Simulation summary

| compound | symmetry | system | functional | remark | result |
|---|---|---|---|---|---|
| reaction Ru(EtCp)* + O* → Ru* + cyclo[C(CH2CH3)(O)CHCHCHCH]* on Ru(10-15) | - | - | optB88-vdW//rev-vdW-DF2 | this method puts whole depositions too far uphill | ΔE of reaction with adsorbates at infinite separation 1.76 eV |
| Cu(111) (clean surface) | - | trichloro(cyclopentadienyl)hafnium adsorbed on a full inhibitor layer of acetylacetone (enol) (bound by Hacac → C5H7O2* + ½ H2; 2.7 per nm²), slab cell with a surface area of 1.48 nm² | transition-state theory on r2SCAN+rVV10 | not checked against measurements; it binds more strongly between the inhibitors; rates may be too high at low temperature; the inhibitors move aside, over an unknown barrier; with estimated vibrations | Arrhenius activation energy E_a,des for desorption of the intact molecule, T = 250 °C 0.87 eV; log10 of the frequency factor for molecular desorption in s⁻¹ at 250 °C 18.2; log10 of the rate constant for non-dissociative desorption in s⁻¹ at 150 °C 7.8; log10 of the rate constant for non-dissociative desorption in s⁻¹ at 250 °C 9.8; log10 of the rate constant for non-dissociative desorption in s⁻¹ at 350 °C 11.1 |
| O in place of one Co atom 1.9 Å below the Co/Si-terminated CoSi2(110) surface | - | O relaxes off the site | rev-vdW-DF2 | metastable, as the impurity lies over 1 eV lower away from the site | h_O above the clean-surface top atomic plane -2.06 Å; off-site relaxation distance of oxygen 1.08 Å; r(O–nearest Si) 1.75 Å; net charge on oxygen (Bader partitioning) -1.68 e; maximal displacement magnitude among host atoms 0.34 Å |
| amorphous InGaZnO₄ (a-InGaZnO₄) | - | O atom (bonded to 2 Ga and 2 Zn; 2.75 Å from the defect) at interstitial H (charge -1; as H on metal; nearest metals Zn at 1.7 Å, Zn at 1.8 Å, Ga at 3.0 Å, Ga at 3.0 Å and Zn at 3.2 Å) | r2SCAN meta-GGA | not checked against measurements; a learned potential made the glass; usually not the lowest form at this charge; without the cell's charged background, about 0.2 eV higher per unit of positive charge; with the core hole its sign may differ | O 1s BE shift (initial state only) vs. mean O BE of the defect-free film 0.49 eV; defect-induced initial-state shift in the O 1s binding energy of the same atom -0.12 eV |
| zinc oxide ZnO | - | point defect P_Zn, defects of charge +3 at 1×10²⁰ cm⁻³, no scattering by free electrons or holes, mean over crystal directions | r2SCAN + T-matrix and Boltzmann transport | this method missed its lab check on dopants that give free carriers; the defect's scattering is probably a little low | lattice contribution to the thermal conductivity at 200 K 32.4 W/(m·K); lattice contribution to the thermal conductivity at 400 K 18.1 W/(m·K); lattice contribution to the thermal conductivity at 600 K 12.7 W/(m·K) |
| scandium cobalt boride ScCoB₄ | Pbam, orthorhombic | r2SCAN-optimized geometry with lattice parameters c < a < b | r2SCAN meta-GGA | - | areal ballistic conductance for transport normal to the (001) plane 0.370 ×10¹⁵ S/m²; areal ballistic conductance for transport normal to the (100) plane 0.397 ×10¹⁵ S/m²; areal ballistic conductance for transport normal to the (010) plane 0.391 ×10¹⁵ S/m²; areal ballistic conductance for transport normal to the (110) plane 0.403 ×10¹⁵ S/m²; areal ballistic conductance for transport normal to the (101) plane 0.375 ×10¹⁵ S/m²; areal ballistic conductance for transport normal to the (011) plane 0.369 ×10¹⁵ S/m² |
| Hf-substituted perovskite SrTiO₃ (1 Hf on Ti sites per 4 formula units) | - | coherently strained (001) film, biaxial ε_∥ = +2%, P1 symmetry | r2SCAN+rVV10 | not checked against measurements; for one orientation of the dopants | effective coordination number (ECN) of hafnium 6; maximum Hf displacement from the ideal position 0.07 Å; mean bond distance around Ti 1.944 Å; shortest nearest-neighbour bond length at Ti sites 1.862 Å; effective coordination number (ECN) of titanium 5.4; maximum Ti displacement from the ideal position 0.20 Å |
| gaseous ZnEt2(OMe2) | - | name: (dimethyl ether)diethylzinc | ωB97M-V//ωB97X-D3(BJ) | not checked against measurements | vertical ionisation energy (VIE) 8.15 eV; adiabatic ionization energy (AIE) 7.38 eV |